formula  symmetry  system  method  remark  result
intermetallic LaNiCu₂  R3m  neutral Cu-on-Ni antisite, 32-atom cell  PBEsol  -  average DOS within approximately ±0.4 eV of the Fermi level 0.588 states/eV per atom
CaCo3B2  P6/mmm  neutral C interstitial, 36-atom cell  r2SCAN  -  average DOS within approximately ±0.4 eV of the Fermi level 0.393 states/eV per atom
strontium zinc aluminum silicide Sr₄Zn₂AlSi₅  P6̄m2  substitutional Ag on the Zn site, 1 in 6  LDA  doubtful: the cells may differ in a second way, such as a distortion that only some of them made, so their differences needn't come from the stated change  average DOS within approximately ±0.4 eV of the Fermi level 0.402 states/eV per atom
GeSi₇  R3̄m  under +0.8% of biaxial strain in the (0001) plane ({111} on the underlying cubic axes)  SCAN+rVV10  -  average DOS within approximately ±0.4 eV of the Fermi level 0.441 states/eV per atom
intermetallic Sc₂Ir₃Ga  P3̄m1  -  HISS  -  average DOS within approximately ±0.4 eV of the Fermi level 0.046 states/eV per atom
intermetallic MgYCu₄  F4̄3m  substitutional Ni on the Cu site, 1 in 16  HSE06  -  average DOS within approximately ±0.4 eV of the Fermi level 0.393 states/eV per atom
monoclinic Pt₃Si  -  substitutional Fe on the Pt site (site 1 of 3), 4.17% Fe  r2SCAN  -  average DOS within approximately ±0.4 eV of the Fermi level 0.344 states/eV per atom; near-EF spin polarization -14.66 %; net spin magnetic moment per cell 2.848 Bohr magnetons; maximum local spin moment 3.052 Bohr magnetons
barium strontium platinum boride BaSrPt₈B₂  P6/mmm  neutral Pt-on-B antisite, 36-atom cell  r2SCAN+D3(BJ)  -  average DOS within approximately ±0.4 eV of the Fermi level 0.500 states/eV per atom
Ag4Al3  I4mm  Ni substituting for Al (site 3 of 3), 1 in 15  PBEsol  doubtful  average DOS within approximately ±0.4 eV of the Fermi level 0.310 states/eV per atom
Ni3ZnAl2  P4/mmm  -  r2SCAN  -  average DOS within approximately ±0.4 eV of the Fermi level 0.490 states/eV per atom
intermetallic SrCuBi  P6̄m2  substitutional Te on the Bi site, 1 in 8  optB88-vdW  -  average DOS within approximately ±0.4 eV of the Fermi level 0.282 states/eV per atom
intermetallic Sc₁₂ZnIn₃  P4/mmm  -  PBEsol  -  average DOS within approximately ±0.4 eV of the Fermi level 1.407 states/eV per atom
A15 Nb₃Ir  -  -  HLE17  -  average DOS within approximately ±0.4 eV of the Fermi level 0.953 states/eV per atom
vanadium rhodium antimonide VRhSb  F4̄3m  neutral Sb-on-Rh antisite, 24-atom cell  HSE12  -  average DOS within approximately ±0.4 eV of the Fermi level 0.192 states/eV per atom; near-EF spin polarization 12.37 %; net spin magnetic moment per cell 14.65 Bohr magnetons; maximum local spin moment 2.022 Bohr magnetons
intermetallic Zr₃AgZn₂  P4/mmm  substitutional Nb on the Zr site (13-fold site), 1 in 12  r2SCAN  -  average DOS within approximately ±0.4 eV of the Fermi level 0.838 states/eV per atom
Co2FeSi  Fm-3m  Sn substituting for Fe, 12.5% Sn  TASK  -  average DOS within approximately ±0.4 eV of the Fermi level 0.201 states/eV per atom; near-EF spin polarization 33.45 %; net spin magnetic moment per cell 44 Bohr magnetons; maximum local spin moment 3.197 Bohr magnetons